Calculated properties

Sr6BiAl(BO3)6 (R-3) by DFT (r2SCAN) → incompressibility 89 GPa
cubic LiPtZn₃ (P2₁3) by DFT (r2SCAN) → incompressibility 96 GPa